First-principles data

In3NPSb (space group P3m1), (11-20) surface, 6.1 Å film | DFT (PBEsol) | ionization potential: 4.7 eV